Simulation summary

* AlBN2 [P3m1], at 16 GPa: mBJ (remark: doubtful) electron effective mass 0.53 mₑ
* KLaZr2O6 [P4/mmm]: PBEsol enthalpy of formation -3.3 eV per atom